* H/Si(001)-(2×1), H-covered everywhere but the reaction site, reaction Si2H5* + H* → SiH2* + SiH4(g) (elimination from an adsorbed fragment; the group's SiH3 leaves with the other site's H) at neighbouring atoms of two dimers in one row (Si-Si2H5 and Si-H), in-plane supercell area 2.36 nm²: r²SCAN+rVV10 (remark: not checked against measurements) E_a 2.56 eV, reverse barrier height with respect to the products in their adsorbed state 1.54 eV
* amorphous SiO2 slab terminated with OH at an areal density of 4.1 nm⁻², etch step (*O)3Si(OH) + H2O(g) + NH3(g) → (*O)2Si(OH)2 + *OH + NH3(g) (H2O breaking the Si-O back bond, with NH3 as the proton's relay), reaction site: Si, initial bonds to O: 1.59, 1.62, 1.64 and 1.65 Å, bond broken: 1.62 Å, cell area: 1.45 nm²: r²SCAN+rVV10 (remark: this method missed its lab check on barriers; one patch of a glass that a learned potential made; one site of one small amorphous model; the saddle covers only part of the step; the surface is metastable, as it has a lower form) reaction barrier measured from the adsorbed initial state 0.98 eV, barrier height relative to the separated reactants -0.61 eV, energy barrier for the back reaction from the adsorbed product complex 0.12 eV